Calculations on monoclinic niobium vanadium cobalt silicide (Nb$_{3}$VCo$_{2}$Si$_{4}$) (C2) with DFT-PBEsol yield an enthalpy of formation of -0.7 eV atom⁻¹.